At the HSE06 hybrid DFT level, Ti on Hf's site in amorphous HfAl2O5 (remark: this method missed its lab check; a learned potential made the glass; only 3 of 6 sites gave a value; often inside a band) shows a standard deviation over sites of the vertical charge transition level above the VBM, charge -1 to -2 of 0.19 eV.

According to HSE06 hybrid DFT, Sc on Si's site in amorphous Si2N2O (remark: this method missed its lab check in oxides; a learned potential made the glass; only 3 of 6 sites gave a value) has a standard deviation over sites of the vertical charge transition level above the VBM, charge 0 to -1 of 0.29 eV.